Computed values

(110) MnP-type zirconium monotelluride surface, 6.7 Å slab
functional: r²SCAN+D3(BJ)-ATM+SOC
remark: doubtful: the cells may differ in a second way, such as a distortion that only some of them made, so their differences needn't come from the stated change
average DOS within approximately ±0.2 eV of the Fermi level: 0.609 states/eV per atom

(100) MgLaIrGe2 surface (I-4m2), 8.3 Å slab
functional: r²SCAN+SOC
average DOS within approximately ±0.2 eV of the Fermi level: 0.570 states/eV per atom

Ti4SnC2Se (P-6m2)
functional: vdW-DF3-opt2
average DOS within approximately ±0.2 eV of the Fermi level: 0.458 states/eV per atom

MnAlSi (P4/nmm), (100) surface, 9.5 Å film
functional: DFT (PBEsol)
average DOS within approximately ±0.2 eV of the Fermi level: 0.560 states/eV per atom
spin polarisation of the electronic states near the Fermi level: -14.24 %
max. atomic spin moment ms: 2.312 μB

(10-10) Ti3IrCo2 surface (P-3m1), 11.0 Å slab
functional: BEEF-vdW
average DOS within approximately ±0.2 eV of the Fermi level: 0.849 states/eV per atom
spin polarisation of the electronic states near the Fermi level: 20.85 %
max. atomic spin moment ms: 1.143 μB

(010) Zr2CrN3 surface (Immm), 9.0 Å slab
functional: r2SCAN meta-GGA
average DOS within approximately ±0.2 eV of the Fermi level: 0.281 states/eV per atom
spin polarisation of the electronic states near the Fermi level: -10.51 %
max. atomic spin moment ms: 3.112 μB

(100) MgSc2Sn2 surface (P4/mbm), 3.7 Å slab
functional: HSE06 hybrid DFT
average DOS within approximately ±0.2 eV of the Fermi level: 0.722 states/eV per atom

NiAs-type titanium(II) sulfide
functional: r2SCAN meta-GGA
average DOS within approximately ±0.2 eV of the Fermi level: 0.617 states/eV per atom
avg. Fermi velocity vF: 2.746 10⁵ m/s

Co2AlSi2 (P-3m1), (10-10) surface, 10.1 Å film
functional: r2SCAN meta-GGA
average DOS within approximately ±0.2 eV of the Fermi level: 0.481 states/eV per atom

(110) NbRh4Al5 surface (P4/mmm), 6.3 Å slab
functional: r²SCAN+D3(BJ)
average DOS within approximately ±0.2 eV of the Fermi level: 0.583 states/eV per atom

(110) TiNi4Al5 surface (P4/mmm), 6.0 Å slab
functional: DFT (PBEsol)
average DOS within approximately ±0.2 eV of the Fermi level: 0.664 states/eV per atom

Ba2La4Sb3O2 (I4/mmm), (101) surface, 9.7 Å film
functional: WC
average DOS within approximately ±0.2 eV of the Fermi level: 0.549 states/eV per atom

(100) LaPdAuSn2 surface (P4/nmm), 4.6 Å slab
functional: HSE06 hybrid DFT
average DOS within approximately ±0.2 eV of the Fermi level: 0.557 states/eV per atom

Ti2As (Pnma), (001) surface, 12.2 Å film
functional: DFT (PBEsol)
average DOS within approximately ±0.2 eV of the Fermi level: 1.001 states/eV per atom

(11-20) CoNiCu3 surface (R3m), 6.2 Å slab
functional: HISS
average DOS within approximately ±0.2 eV of the Fermi level: 0.226 states/eV per atom
spin polarisation of the electronic states near the Fermi level: -2.61 %
max. atomic spin moment ms: 2.023 μB

(010) Ba2PtSi surface (Amm2), 5.0 Å slab
functional: HSE06 hybrid DFT
average DOS within approximately ±0.2 eV of the Fermi level: 0.572 states/eV per atom

Ta3Al, (010) film, about 10 Å thick (on the ordered crystal's own axes)
functional: TM
average DOS within approximately ±0.2 eV of the Fermi level: 0.888 states/eV per atom

Ta3W3Mo (R3m)
functional: HSEsol
average DOS within approximately ±0.2 eV of the Fermi level: 0.549 states/eV per atom

CaCoSi (P4/nmm)
functional: DFT-LDA
average DOS within approximately ±0.2 eV of the Fermi level: 0.597 states/eV per atom

(101) NbAu4 surface (I4/m), 10.5 Å slab
functional: MS-PBEl
average DOS within approximately ±0.2 eV of the Fermi level: 0.558 states/eV per atom

Ta2W, (110) surface slab, ~9 Å thick ({611} of the parent cubic lattice), outermost W replaced by Mo
functional: DFT (PBEsol)
average DOS within approximately ±0.2 eV of the Fermi level: 1.035 states/eV per atom

Ir2NiGe4, (001) surface slab, around 11 Å in thickness, indices relative to the ordered structure's axes, outermost Ir exchanged for Pt
functional: HSE06 hybrid DFT
average DOS within approximately ±0.2 eV of the Fermi level: 0.297 states/eV per atom

FeAlGe (P4/nmm), (001) surface, 5.5 Å film
functional: rev-vdW-DF2
average DOS within approximately ±0.2 eV of the Fermi level: 0.877 states/eV per atom

MnRuSe2 (P-4m2), 2D sheet, layer count 4
functional: rVV10
average DOS within approximately ±0.2 eV of the Fermi level: 0.557 states/eV per atom
spin polarisation of the electronic states near the Fermi level: -4.93 %
max. atomic spin moment ms: 2.639 μB

Ti3In (Fm-3m)
functional: AM05
average DOS within approximately ±0.2 eV of the Fermi level: 1.465 states/eV per atom
avg. Fermi velocity vF: 1.814 10⁵ m/s
spin polarisation of the electronic states near the Fermi level: 0.44 %
max. atomic spin moment ms: 0.829 μB

(110) BaCa4Zn surface (P4/mmm), 10.8 Å slab
functional: HSE06 hybrid DFT
remark: doubtful
average DOS within approximately ±0.2 eV of the Fermi level: 0.996 states/eV per atom

HfGaAl (P4/nmm)
functional: r²SCAN+D3(BJ)-ATM
average DOS within approximately ±0.2 eV of the Fermi level: 0.358 states/eV per atom

(101) Nb2Pd surface (I4/mcm), 7.9 Å slab
functional: DFT (PBEsol)
average DOS within approximately ±0.2 eV of the Fermi level: 1.140 states/eV per atom

(010) Cu2AsSe2S surface (Cmc21), 7.3 Å slab
functional: r²SCAN+rVV10
average DOS within approximately ±0.2 eV of the Fermi level: 0.563 states/eV per atom

Ir2PtGe4 (C2/m)
functional: DFT (PBEsol)
average DOS within approximately ±0.2 eV of the Fermi level: 0.278 states/eV per atom

(010) FeZn2 surface (Cmcm), 13.9 Å slab
functional: HSE06 hybrid DFT
average DOS within approximately ±0.2 eV of the Fermi level: 0.239 states/eV per atom
spin polarisation of the electronic states near the Fermi level: 15.09 %
max. atomic spin moment ms: 2.962 μB

Hf6InN (R-3)
functional: DFT (PBEsol)
average DOS within approximately ±0.2 eV of the Fermi level: 0.835 states/eV per atom
Hill shear modulus: 56.66 GPa
E_Hill: 148.6 GPa
single-crystal elastic constant C11: 206.5 GPa
single-crystal elastic constant C12: 91.41 GPa
single-crystal elastic constant C13: 87.32 GPa